At the r2SCAN+SOC level, A15 Ta3Au in Pm-3n shows an electronic DOS in a window of about ±0.2 eV centered on the Fermi energy of 1.288 states/eV per atom.